Simulation summary

CsN2V (Cmce) was studied in derived from the RPA on formation and cohesion (on PBEsol's orbitals), where its formation energy per nitrogen atom in the random phase approximation equals -1.39 eV.